Calculated properties

ωB97M-V//ωB97X-D3(BJ) run on gas-phase dissociative electron attachment e⁻ + Co(CO)2(NO)(PMe3) → Co(CO)2(NO)⁻ + PMe3 (remark: not checked against measurements; spin-contaminated) finished: thermochemical threshold energy at 0 K = 0.02 eV
binary-encounter-Bethe (BEB) theory on Hartree-Fock orbitals with an ωB97M-V threshold run on gaseous Al(OH)(Me-amd)2, name: bis(N,N'-dimethylacetamidinato)(hydroxo)aluminium (remark: this method missed its lab check) finished: peak total electron-impact ionization cross section = 32.7 Å²